[DFT-HSE06] CdZnTe2 (space group I-42d, No. 122), elements: Cd and Zn: lowest Cd–Zn antisite pair formation energy = 0.08 eV